{"formula": "Cs₂ThCl₄IBr", "sg": "#8", "xc": "HSE", "remark": "doubtful: it includes the strain energy of another functional's geometry", "Cs₂ThCl₄Br₂–Cs₂ThCl₄I₂ mixing energy (C2/m endmembers as reference) [meV/atom]": 2.665}